DFT results

| compound | space group | case | functional | remark | result |
|---|---|---|---|---|---|
| YSi3 | No. 139 | Mo atom occupying an Y lattice site (site 2 of 2), 6.25% Mo substitution | DFT-r2SCAN | - | cell length a 7.180 Å; unit cell dimension c 10.88 Å; per-atom volume change ΔV/V_0 -0.757 % |
| rock salt magnesia | - | Nb atom occupying a Mg lattice site, 3.7% Nb substitution | PBEsol+DMFT | - | largest screened d-shell local moment in the paramagnetic phase 2.773 μB; largest instantaneous d-electron local moment 2.897 μB |
| HfAu5 | No. 65 | (100) surface, slab thickness = 13.0 Å | TASK | - | workfunction 4.48 eV |
| VNi3 | No. 59 | - | DFT-PBEsol | - | heat of formation -0.27 eV/atom |
| V3Cr3Mn2 | No. 47 | neutral vanadium vacancy defect (site 2 of 3), periodic cell with 32 atoms | r²SCAN+rVV10 | - | average DOS within approximately ±0.4 eV of the Fermi level 0.739 states/eV per atom |
| Y2CrMnO6 | P21/c | (010) surface, 8.5 Å film | HSEsol | not the ground state | electron affinity (EA) 3.28 eV |
| AuCu4 | No. 139 | (110) surface, slab thickness = 7.7 Å | DFT-PBEsol | - | workfunction 4.87 eV |
| Sb3AsSe6 | No. 11 | two-dimensional (2D) nanosheet, 2L | r²SCAN+D3(BJ) | - | hole conductivity effective mass (directional harmonic mean) 1.055 m0 |
| Sr2Cu | No. 140 | (101) surface, slab thickness = 10.3 Å | HSEsol | - | calculated E_gap 0.00 eV |
| CaLa2Zn3 | No. 123 | - | HSE03 | - | average DOS within approximately ±0.4 eV of the Fermi level 0.699 states/eV per atom |
| InPS2Se2 | C2 | (100) surface, 5.9 Å film | DFT-HSE06 | - | electron affinity (EA) 4.29 eV |
| Sc3Co2In4 | No. 174 | - | rVV10 | - | average DOS within approximately ±0.4 eV of the Fermi level 0.632 states/eV per atom; near-E_F spin polarization -12.04 %; max. atomic spin moment m_s 0.594 μB |